Mn-Pd compound Mn$_4$Pd (I4/m, No. 87)
functional: r2SCAN meta-GGA
largest atom-resolved magnetic moment: 3.92 Bohr magnetons
spontaneous magnetization: 0.00 T
abs((N_↑ − N_↓)/(N_↑ + N_↓)) at E$_F$: 0.00 %
FM stabilisation energy against the most favourable competing order: -263 meV per magnetic atom

Nb14CrB30 (P6/mmm), (0001) surface
functional: r2SCAN meta-GGA
specific surface energy: 2.8 J/m^2